{"compound": "Co3GeSnS2", "space_group": "R-3m", "system": "-0.5% biaxial strain in the (0001) plane", "method": "PBEsol", "volume [Å³/atom]": 14}
{"compound": "B2 RhAl", "space_group": "Pm-3m", "system": "at 6 GPa", "method": "r2SCAN", "remark": "without LO-TO splitting", "highest zone-center phonon frequency [cm-1]": 308}
{"compound": "TiTaC", "space_group": "R3m", "method": "PBE", "remark": "doubtful: it includes the strain energy of another functional's geometry", "formation energy [eV/atom]": -0.6}
{"compound": "ordered ZnS0.5Se0.5", "space_group": "P3m1, no. 156", "system": "+2% biaxial strain parallel to (0001)", "method": "PBEsol", "hole mass (harmonic mean over directions) [m_e]": 0.331, "energy relative to the unstrained cell [meV/atom]": 6.052, "mean in-plane stress, positive in tension [GPa]": 2.725}
{"compound": "KNaTiF6", "space_group": "F-43m", "method": "PBE", "shear modulus (Hill average) [GPa]": 16.46, "Young's modulus (Hill average) [GPa]": 42.20, "elastic constant C11 [GPa]": 64.24, "elastic constant C12 [GPa]": 16.22, "elastic constant C44 [GPa]": 12.74}
{"compound": "MoS2", "system": "freestanding sheet, +2% uniaxial strain along the shortest lattice vector, other dimensions fixed", "method": "PBE", "ionization energy [eV]": 5.9}
{"compound": "Mo3GeSi5", "space_group": "Cm", "method": "AM05", "volume [Å³/atom]": 13}
{"compound": "SnGe4Se2Te3", "space_group": "Cm, no. 8", "method": "PW91", "remark": "doubtful: it includes the strain energy of another functional's geometry", "formation energy [eV/atom]": -0.2}